DFT results

r2SCAN0 run on Al₂AuCuSe₄ [I4̄], under +2.25% shear between [100] and [001] finished: theoretical band gap = 2.7 eV
HSE06 run on Be₂Hg₃Se₅ [R3m] finished: theoretical band gap = 0.5 eV
HISS run on Nb₂Te [P4/nmm] finished: theoretical band gap = 0.0 eV
HSE06 run on Al₃Ru₂ [I4/mmm] finished: theoretical band gap = 0.0 eV